DFT results

r2SCAN+rVV10 predicts that monoclinic CH₆N₈O₅ (P2₁/m) has a first-order pressure coefficient of the electronic gap of -179 meV/GPa, a calculated band gap volume deformation potential of 3.36 eV, a calculated V(∂E_g^dir/∂V) of 3.37 eV and a bulk modulus (K) of 18.8 GPa.